First-principles data

r2SCAN run on Pt7Mn3 in C2/m finished: shear modulus = 85 GPa, Young's modulus = 224 GPa
r2SCAN run on NiMn3P2 in P-62m finished: shear modulus = 73 GPa, Young's modulus = 176 GPa
r2SCAN run on Al9Pt3Na2 in Cmcm finished: shear modulus = 65 GPa, Young's modulus = 161 GPa
r2SCAN run on LiSr3Tl in Cmcm finished: shear modulus = 13 GPa, Young's modulus = 32 GPa
r2SCAN run on AlPtO4 in Cmmm finished: shear modulus = 113 GPa, Young's modulus = 293 GPa
r2SCAN run on PbGe2O6 in P-31m finished: shear modulus = 98 GPa, Young's modulus = 251 GPa
r2SCAN run on Pt3Rh13 in Amm2 finished: shear modulus = 149 GPa, Young's modulus = 379 GPa
r²SCAN+U+rVV10 run on ZrSiO3 in R-3 finished: shear modulus = 52 GPa, Young's modulus = 135 GPa
r2SCAN run on LaNi2B2 in I4/mmm finished: shear modulus = 48 GPa, Young's modulus = 127 GPa
r2SCAN run on FeMnLaGe2 in I-4m2 finished: shear modulus = 59 GPa, Young's modulus = 144 GPa
PBEsol run on La4GeTe3 in Cmmm finished: shear modulus = 31 GPa, Young's modulus = 79 GPa
r²SCAN+rVV10 run on Sr(N3)2 in Fddd finished: shear modulus = 20 GPa, Young's modulus = 52 GPa
r²SCAN+rVV10 run on Sn2MgAs2 in R-3m finished: shear modulus = 33 GPa, Young's modulus = 83 GPa
r²SCAN+rVV10 run on Ga2SnBi2 in I4/mmm finished: shear modulus = 12 GPa, Young's modulus = 34 GPa
r2SCAN run on SnHfSc in P4/nmm finished: shear modulus = 39 GPa, Young's modulus = 102 GPa
r²SCAN+rVV10 run on MoTaTe4 in Pmn21 finished: shear modulus = 21 GPa, Young's modulus = 56 GPa
r²SCAN+U+rVV10 run on Sc2TiO5 in Cmcm finished: shear modulus = 69 GPa, Young's modulus = 184 GPa
r2SCAN run on Be2ZnS3 in Cc finished: shear modulus = 55 GPa, Young's modulus = 138 GPa
r2SCAN run on Mn3Ru in P4/mmm finished: shear modulus = 77 GPa, Young's modulus = 194 GPa
r2SCAN run on Cd5OSe4 in I-4m2 finished: shear modulus = 15 GPa, Young's modulus = 41 GPa
r2SCAN run on Na2Sn(BO3)2 in R-3 finished: shear modulus = 51 GPa, Young's modulus = 129 GPa
r²SCAN+D4 run on 1T-ZrSe2 finished: shear modulus = 21 GPa, Young's modulus = 52 GPa
r²SCAN+rVV10 run on SnBa4As4 in P42/nmc finished: shear modulus = 19 GPa, Young's modulus = 50 GPa
r2SCAN run on Ca3SnSe4 in P4/mmm finished: shear modulus = 33 GPa, Young's modulus = 81 GPa